Calculated properties

At the r2SCAN+SOC level, the (001) surface of Hf5Ru6Sn (Immm) (6.8 Å film) shows a work function of 4.54 eV.
According to DFT (r2SCAN), RhPt3 (Fmmm) has a bulk modulus of 275 GPa.
At the MS2 level, trigonal Ca2H3Br (P-3m1, No. 164) shows a calculated widest gap near the Fermi level of 2.226 eV and a calculated gap between filled and empty levels of 2.226 eV.
At the DFT (PBEsol) level, Ge_Si in monoclinic CaZrSi2O7 (C2, No. 5) (substitution level 1/6) shows a substitution energy of 3.49 eV.
According to r2SCAN-L, CoRhNi6Cu6 (Pm) has a density of states within about 0.4 eV of the Fermi level of 0.923 states/eV per atom, a spin polarisation near the Fermi level of -52.82 % and a largest spin moment on one atom of 1.635 μB.
At the DFT (r2SCAN) level, the (100) orthorhombic ScNiSi3 surface (Cmmm, No. 65) (3.8-Å-thick slab) shows a density of states within about 0.2 eV of the Fermi level of 0.568 states/eV per atom.
According to r2SCAN+rVV10, the (001) tetragonal CrIr4 surface (I4/m, No. 87) (7.5-Å-thick slab) (remark: doubtful: it includes the strain energy of another functional's geometry) has a surface energy of 3.25 J/m².
According to DFT (PBEsol), B_C in hexagonal Ti4SiC2S (P-6m2, No. 187) (substitution level 1/8) has a density of states within about 0.4 eV of the Fermi level of 0.334 states/eV per atom.
According to DFT (PBEsol), v_Al× in rhombohedral Ga2AlBAs4 (R3m, No. 160) (72-atom supercell, referenced to the pure elements) (remark: doubtful) has a formation energy of 2.50 eV.
According to DFT (r2SCAN), the (001) surface of Pt6Cu5As (Immm) (5.9 Å film) has a mean distance to the nearest neighbour of 2.571 Å, a distance between the film's outermost nuclei of 4.528 Å and a shortest distance between two atoms of 2.503 Å.
At the hybrid DFT (HSE06) level, the (010) monoclinic Sc2Pt2Ga3Al surface (Cm, No. 8) (10.5-Å-thick slab) (remark: doubtful: it includes the strain energy of another functional's geometry) shows a surface energy of 1.71 J/m².
At the HISS level, Ca_Y× in tetragonal SrCa2YPt (P4/mmm, No. 123) (supercell of 30 atoms) shows a density of states within about 0.4 eV of the Fermi level of 0.645 states/eV per atom.